DFT results

optB88-vdW predicts that In₄NP₃ in #160 has a volume per atom of 24 Å^3/atom.